Calculated properties

Y6Ru5Zn (Immm) / r2SCAN / volume-normalized absorption cross section of a small nanosphere in water (400–700 nm): 20 μm²/μm³ / volume-normalized absorption cross section of a small nanosphere in water (700–1350 nm): 5.6 μm²/μm³